Simulation summary

interstitial H defect in the near-interface region of a SiO₂/4H-SiC(11̄00) stack, on the a-SiO₂ side, 1.8 Å from interface 2, bonds: 1 O at charge +1, 1 C at charge -1; HSE06 (remark: one site in one model; the H stays a proton, with its electrons on the stack's own atoms; not converged with the cell's size; its depth differs with its charge; this method missed its lab check); U_eff (q = 0): 0.02 eV